Calculated properties

When MoRu$_7$ (Cmm2) is calculated with PBEsol (remark: without LO-TO splitting), the highest optical phonon frequency at Γ is 258 cm^-1.
When strontium nitride hydride (P-3m1) is calculated with PBEsol (remark: without LO-TO splitting), the highest optical phonon frequency at Γ is 712 cm^-1.
We ran PBEsol on ordered In$_{0.75}$Ga$_{0.25}$P (P3m1) (remark: without LO-TO splitting) and found that its highest optical phonon frequency at Γ is 356 cm^-1.
We ran rev-vdW-DF2 on CeSnO$_4$ (P4/mmm) (biaxially strained by -4.5% in the (001) plane, cell otherwise fixed) (remark: without LO-TO splitting) and found that its highest optical phonon frequency at Γ is 622 cm^-1.
We ran HSE06 on Nb2CSb MAX phase (P63/mmc) (remark: without LO-TO splitting) and found that its highest optical phonon frequency at Γ is 617 cm^-1.
We ran r2SCAN on Mg$_2$Sc$_2$MoWO$_8$ (C2/m) (+0.75% [010] uniaxial strain) (remark: not the ground state; without LO-TO splitting) and found that its highest optical phonon frequency at Γ is 656 cm^-1.
We ran r2SCAN on Mg$_4$SnTe$_5$ (Immm) (remark: without LO-TO splitting) and found that its highest optical phonon frequency at Γ is 237 cm^-1.
We ran HSE06 on InBiOTe (Cmme) (under an applied pressure of 1.5 GPa) (remark: without LO-TO splitting) and found that its highest optical phonon frequency at Γ is 379 cm^-1.
When BiInRb2I6 (No. 148) (under biaxial strain of -3.6% in the (11-20) plane) is calculated with r2SCAN (remark: without LO-TO splitting), the highest optical phonon frequency at Γ is 116 cm^-1.
We ran r2SCAN on ScCuHfS4 (Imma) (remark: without LO-TO splitting) and found that its highest optical phonon frequency at Γ is 376 cm^-1.
We ran PBEsol on CAS2 (P-3) (remark: without LO-TO splitting) and found that its highest optical phonon frequency at Γ is 1161 cm^-1.
When Rb2CaZnF6 (Fm-3m) is calculated with r²SCAN+D4 (remark: without LO-TO splitting), the highest optical phonon frequency at Γ is 501 cm^-1.
When BaMgPd$_2$ (R-3m) is calculated with MACE-MPA-0 (machine-learned potential) (remark: without LO-TO splitting), the highest optical phonon frequency at Γ is 246 cm^-1.
When HfNi$_2$Si$_2$ (I4/mmm) is calculated with HSEsol (remark: without LO-TO splitting), the highest optical phonon frequency at Γ is 523 cm^-1.
We ran r2SCAN on CsYSeTe (R3m) (remark: without LO-TO splitting) and found that its highest optical phonon frequency at Γ is 191 cm^-1.
When Ge$_2$RuNbO$_6$ (R3) is calculated with rVV10 (remark: without LO-TO splitting), the highest optical phonon frequency at Γ is 654 cm^-1.
We ran LDA on silicon tetrabromide (I-42m) (under an applied pressure of 2 GPa) (remark: without LO-TO splitting) and found that its highest optical phonon frequency at Γ is 476 cm^-1.
When Mg3Pb2HgS6 (P3m1) is calculated with PET-OMat-S (machine-learned potential) (remark: without LO-TO splitting), the highest optical phonon frequency at Γ is 336 cm^-1.
We ran r2SCAN on Cd$_6$Zn$_2$Se$_5$Te$_3$ (P3m1) (remark: without LO-TO splitting) and found that its highest optical phonon frequency at Γ is 224 cm^-1.
When CaAgTeCl (R-3m) is calculated with PET-OMat-S+D3(BJ) (machine-learned potential) (remark: without LO-TO splitting), the highest optical phonon frequency at Γ is 222 cm^-1.
We ran Stillinger-Weber (force field) on Hg$_7$S$_3$Te$_4$ (Imm2) (remark: without LO-TO splitting) and found that its highest optical phonon frequency at Γ is 335 cm^-1.
We ran PET-OMat-S+D3(BJ) (machine-learned potential) on YScN$_2$ (Pmmn) (+1.5% isotropic strain within the (001) plane) (remark: without LO-TO splitting) and found that its highest optical phonon frequency at Γ is 571 cm^-1.
We ran PBEsol on Mg2SnGeN4 (Pmn21) (-1.5% uniaxial strain along [100]) (remark: without LO-TO splitting) and found that its highest optical phonon frequency at Γ is 717 cm^-1.
We ran SevenNet-l3i5 (machine-learned potential) on Hg5SSeTe3 (R3m, No. 160) (under uniaxial strain of +2% in the [0001] direction, other dimensions fixed) (remark: without LO-TO splitting) and found that its highest optical phonon frequency at Γ is 215 cm^-1.
When Ta$_5$Pb (Cmmm) is calculated with PBEsol (remark: without LO-TO splitting), the highest optical phonon frequency at Γ is 192 cm^-1.
When Ba$_4$PBiO (I4mm) (shear strain of +2.25% between the [100] and [001] directions) is calculated with HSE06 (remark: without LO-TO splitting), the highest optical phonon frequency at Γ is 285 cm^-1.
When Ag2CdSiTe4 (I-42m) (on the lattice of Ag2ZnSiTe4) is calculated with PBEsol (remark: without LO-TO splitting), the highest optical phonon frequency at Γ is 368 cm^-1.
We ran r2SCAN on MnCo$_2$Ga$_3$ (P4/mmm) (-3.6% isotropic strain within the (110) plane) (remark: without LO-TO splitting) and found that its highest optical phonon frequency at Γ is 288 cm^-1.
When Al$_6$P$_5$As (P3m1) is calculated with r2SCAN (remark: without LO-TO splitting), the highest optical phonon frequency at Γ is 484 cm^-1.
We ran r²SCAN+D3(BJ)-ATM on Ba$_2$SrSO$_6$ (Fm-3m) (remark: without LO-TO splitting) and found that its highest optical phonon frequency at Γ is 753 cm^-1.
When TaVTi$_4$Ga$_2$ (I4/mmm) is calculated with MACE-MPA-0 (machine-learned potential) (remark: doubtful: it relaxed to a cell whose proportions differ from the given one's by over 8%; without LO-TO splitting), the highest optical phonon frequency at Γ is 212 cm^-1.
When TiSi$_3$O$_8$ (Cmmm) is calculated with r2SCAN (remark: without LO-TO splitting), the highest optical phonon frequency at Γ is 924 cm^-1.